First-principles data

Calculations on bismuth replacing tellurium in 1T-TiTe2 (substituted fraction x = 1/18) with r2SCAN+rVV10 (remark: doubtful: it includes the strain energy of another functional's geometry) yield an energy of substitution of 1.34 eV.